| Crystal | Symmetry | System | Functional | Remark | Isotropic ²⁷Al hyperfine coupling a [MHz] | Axial ²⁷Al hyperfine coupling b (A∥ = a + 2b) [MHz] |
|---|---|---|---|---|---|---|
| α-Al2O3 | R-3c, rhombohedral | Ga dopant on an Al site, charge +1, spin 1/2, about C1 symmetry, nucleus: Al with 6 O at 1.82 to 2.00 Å, 1.85 Å from the atom with the most spin | HSE06 | the isotropic part lacks core polarization | -26.7 | 0.82 |
| 2H-AlN | - | B dopant on an Al site neighboring an Al-site vacancy, charge 0, spin 3/2, about C1 symmetry, nucleus: Al with 4 N at 1.86 to 1.91 Å, 5.28 Å from the atom with the most spin | DD-PBE0 on HSE06 geometries | the isotropic part lacks core polarization | -8.59 | 0.30 |